DFT results

Crystal & Symmetry & Case & Functional & Remark & Result \\
\hline
CoCu & C2/m & (100) face, 16.2 Å film & r²SCAN & doubtful: it includes the strain energy of another functional's geometry & E_surf 1.84 J m⁻² \\
ordered Si0.5Ge0.5 & P-3m1 & As on the Ge site (As(Ge)) (next to 4 Si), 1 in 16 & DFT-LDA & doubtful & total spin magnetic moment of the cell 0.001 Bohr magnetons; highest spin magnetic moment among all atomic sites 0.000 Bohr magnetons \\
ordered Sn0.125Ge0.625Si0.25 & R3m & Sb on the Si site (Sb(Si)) (next to 1 Si and 3 Sn), 12.5% Sb & GGA-PBE & - & lattice parameter a 4.135 angstrom; cell length c 40.53 angstrom; mean distance between the dopant and its 4 nearest neighbours 2.736 angstrom; atomic volume change ΔΩ/Ω_0 2.499 % \\
InBP2 & R3m & - & revPBE & doubtful: it includes the strain energy of another functional's geometry & formation enthalpy 0.14 eV/atom \\